Calculated properties

## monoclinic Mg$_6$Cd$_2$Zn$_4$Te$_3$S$_9$ (Pm, no. 6)
r2SCAN results
remark: doubtful: it includes the strain energy of another functional's geometry
mixing enthalpy with respect to R3m Mg$_3$CdZn$_2$S$_6$ and R3m Mg$_3$CdZn$_2$Te$_6$: 75.60 meV atom⁻¹